DFT results

MgTl2Cl4 [C2/m]
functional: LDA
electron effective mass m*: 0.82 m0

Bi2Au2O2SSe [P4mm]
functional: BEEF-vdW
remark: doubtful: the gap is so narrow that the bands may be inverted
electron effective mass m*: 0.21 m0

Na2SbInTe4 [P2/m]
functional: MVS
electron effective mass m*: 0.32 m0

PbZnSe2 [Cm]
functional: WC
electron effective mass m*: 0.76 m0